DFT results

precursor complex in the gas-phase ligand metathesis of ScH₂Br with AlH₃ giving ScH₃ and AlH₂Br, spin singlet; ωB97X-D3(BJ); Sc-Br distance (bond that the reaction breaks) 2.42 Å; Sc-Br Mayer bond order (bond that the reaction breaks) 1.07; Al-H distance (bond that the reaction breaks) 1.72 Å; Al-H Mayer bond order (bond that the reaction breaks) 0.50; Sc-H distance (bond that the reaction forms) 1.97 Å; Sc-H Mayer bond order (bond that the reaction forms) 0.46